{"compound": "thermal ALD of Mo on the Mo(110) surface from alternating pulses of MoO2Cl2 and 1,3-cyclohexadiene (CHD)", "system": "doses: 10 Pa for 2 s then 100 Pa for 10 s, with 5 s purges, chd: 1,3-cyclohexadiene", "method": "a mean-field microkinetic model on optB88-vdW//rev-vdW-DF2 (worse than guessing on published processes)", "remark": "this model missed its lab check; saturation is unsure, as dense layers rebuild the surface; no growth of Mo, with solid MoO2 favoured; that may be false, as this functional puts deposition too far uphill", "net Mo GPC at 200 °C [atoms/nm²]": 0.00, "net Mo GPC at 300 °C [atoms/nm²]": 0.00, "net Mo GPC at 400 °C [atoms/nm²]": 0.00}